{"formula": "tetragonal MnPd3Al4(110) slab", "sg": "P4/mmm, No. 123", "case": "6.3 Å film", "xc": "PBEsol", "work function [eV]": 4.82}
{"formula": "tetragonal Ta3Al2(100) slab", "sg": "P4/mbm, No. 127", "case": "10.4 Å film", "xc": "vdW-DF3-opt2", "work function [eV]": 4.55}
{"formula": "SnSTe", "sg": "C2", "case": "neutral S vacancy, 36-atom cell", "xc": "PBEsol", "remark": "doubtful: it relaxed to a cell whose proportions differ from the given one's by over 8%", "computed widest gap near the Fermi level [eV]": 0.717, "computed gap between filled and empty levels [eV]": 0.717}
{"formula": "rhombohedral Ga4P3As", "sg": "R3m, No. 160", "case": "neutral Ga-site vacancy (site 5 of 8), 48-atom cell", "xc": "r²SCAN+rVV10", "computed gap between filled and empty levels [eV]": 0.000}
{"formula": "V", "sg": "Im-3m", "case": "Zn substituting for V, 1 in 32", "xc": "r²SCAN", "lattice constant a [Å]": 2.983, "mean distance from the doped site to its 8 nearest neighbours [Å]": 2.640, "change in volume per atom [%]": 0.056}
{"formula": "rhombohedral In4GaAl2As7", "sg": "R3m, No. 160", "case": "neutral antisite Ga on the In sublattice (site 4 of 4), 42-atom cell, from the pure elements", "xc": "PBEsol", "formation energy [eV]": -0.28}
{"formula": "TaMo3S6Se2", "sg": "P-6m2", "xc": "HSE06+D3(BJ)", "density of states within about 0.4 eV of the Fermi level [states/eV per atom]": 0.149}
{"formula": "monoclinic Nb2Ti3C5", "sg": "C2/m, No. 12", "xc": "v2-sregTM", "computed band gap [eV]": 0.00}
{"formula": "In6GaTe4Se3", "sg": "Cm", "case": "neutral Se-on-Te antisite (site 2 of 4), 42-atom cell, from the pure elements", "xc": "BLYP", "remark": "doubtful: it includes the strain energy of another functional's geometry", "formation energy [eV]": -0.56}
{"formula": "cubic NpS (neptunium monosulfide)", "sg": "Fm-3m, No. 225", "case": "neutral Np-site vacancy, 32-atom cell", "xc": "PBEsol", "density of states within about 0.4 eV of the Fermi level [states/eV per atom]": 2.759, "spin polarisation near the Fermi level [%]": 79.87, "largest spin moment on one atom [μB]": 3.342}
{"formula": "wurtzite zinc selenide", "case": "W atom occupying a Zn lattice site, 1 in 18", "xc": "r²SCAN", "net spin moment of the cell [μB]": 3.971, "largest spin moment on one atom [μB]": 2.313}
{"formula": "rock-salt ZrN", "sg": "Fm-3m", "case": "Re substituting for Zr, 1 in 16", "xc": "MACE-MPA-0 (machine-learned potential)", "substitution energy [eV]": 4.18}
{"formula": "rhombohedral Co2Pd2Ni3(11-20) slab", "sg": "R3m, No. 160", "case": "6.4 Å film", "xc": "PBEsol", "magnetic moment [μB/atom]": 0.93}
{"formula": "cubic VPd12", "sg": "Im-3, No. 204", "case": "Zn atom occupying a Pd lattice site, 1 in 24", "xc": "PBEsol", "substitution energy [eV]": -1.16}
{"formula": "monoclinic V2O3 (vanadium sesquioxide)", "sg": "C2/m, No. 12", "case": "(100) surface, 9.9 Å film", "xc": "PBEsol", "density of states within about 0.2 eV of the Fermi level [states/eV per atom]": 0.433}
{"formula": "24R-silicon carbide", "sg": "R3m, No. 160", "case": "Re atom occupying a Si lattice site (site 6 of 8), 4.17% Re", "lab value": "undoped SiC (24R, R3m): band gap = 2.73 eV (indirect, exciton energy gap (exciton binding energy not added), low temperature, optical absorption and luminescence)", "xc": "HSE06", "remark": "doubtful: the cell isn't fully relaxed", "computed widest gap near the Fermi level [eV]": 0.542, "computed gap between filled and empty levels [eV]": 0.303, "net spin moment of the cell [μB]": 1, "largest spin moment on one atom [μB]": 0.530}